Calculations on copper platinum selenide (CuPtSe<sub>4</sub>) (space group P2/m) with r²SCAN yield an average Bader volume per Cu atom of 13.4 Å3, an average Bader volume per Pt atom of 17.8 Å3 and an average Bader volume per Se atom of 23.4 Å3.